DFT results

gaseous TiCl4(PMe3), name: tetrachloro(trimethylphosphine)titanium | ωB97X-D3(BJ) | Ti-Cl distance (center to ligand) 2.217 Å | Ti-P distance 2.555 Å | smallest Cl-Ti-Cl angle 98 degrees | largest Cl-Ti-Cl angle 118 degrees | smallest Cl-Ti-P angle 81 degrees | largest Cl-Ti-P angle 179 degrees
silicon (001) (clean, 2x1 reconstruction), band of the antisymmetric Si-C stretch of C bonded to four Si (mixed with the motion of the slab's own bonds; twist of SiH2 bonded to C and Si; one mode per cell) at the reacting site after the step Si2H6(g) → Si2H5* + H* (at the two atoms of one dimer (bare Si and bare C)), cell area 2.4 nm² | PBEsol (remark: not checked against measurements; the product may have lower forms; less sure, as it couples to atoms that were held) | infrared intensity (per cell, field normal to the surface) 0.0 km/mol
*CH$_{3}$N(CH)CH$_{2}$CN(CH$_{3}$)CH$_{3}$ → *CH$_{3}$N(CH)CH$_{2}$CN(CH$_{2}$)CH$_{3}$ + *H over Co(0001) | harmonic transition-state theory on r²SCAN+rVV10//rev-vdW-DF2 (remark: the same calculation in rev-vdW-DF2 missed its lab check on barriers; its magnetic state may differ from rev-vdW-DF2's) | log10 of the forward rate constant in s⁻¹ (200 °C) 3.8 | log10 of the forward rate constant in s⁻¹ (300 °C) 5.4 | log10 of the forward rate constant in s⁻¹ (400 °C) 6.5 | log10 of the backward rate constant in s⁻¹ (300 °C, per site at unit coverages) 2.8
NiRhP [P4/nmm, No. 129], after r2SCAN structural relaxation | LAK + Boltzmann transport with a constant mean free path (remark: the same calculation in r2SCAN missed its lab check; a component's sign depends on the scattering that is assumed) | ordinary weak-field Hall coefficient at 295 K (negative if electron-like) (field along a) -2.53 ×10⁻¹⁰ m³/C | ordinary weak-field Hall coefficient at 295 K (negative if electron-like) (field along c) 1.40 ×10⁻¹⁰ m³/C | ordinary weak-field Hall coefficient at 295 K (negative if electron-like) (averaged over directions) -1.22 ×10⁻¹⁰ m³/C
the reaction CH2C(O)O* → CHC(O)O* + H* on Mo(110) | harmonic transition-state theory on rev-vdW-DF2 (remark: this method missed its lab check on barriers) | log10 of the forward rate constant in s⁻¹ (200 °C) 3.8 | log10 of the forward rate constant in s⁻¹ (300 °C) 5.6 | log10 of the forward rate constant in s⁻¹ (400 °C) 6.8 | log10 of the backward rate constant in s⁻¹ (300 °C, per site at unit coverages) 3.9
antiparallel bilayer SnSe$_{2}$ sliding from AbC AcB to AbC BaC stacking, site order: bottom to top, uppercase = anion | r²SCAN+rVV10 (remark: not checked against measurements) | 2D elastic constant C11 of one layer 70.6 N/m | 2D elastic constant C12 of one layer 17.3 N/m
single K atom on free-standing graphene with a divacancy whose rim is decorated with one H on each of its 4 atoms, where the atom settles on the sheet | r²SCAN+rVV10 (remark: the spin state depends on the k-mesh) | Hirshfeld moment of K 0.01 μB | net spin moment 0.91 μB
aqueous cleavage of the Si-O bond of Si(OH)2-O in the ring Si(OH)2O(Si(OH)2O)2 (a cluster model of strained SiO2) by HF, associative pathway, 3 additional explicit waters, etchant concentration 1 mol/L | B3LYP-D4/C-PCM (remark: this method missed its lab check) | Gibbs energy rise at 25 °C (between the two points that set ωB97M-V's barrier) 40.3 kJ/mol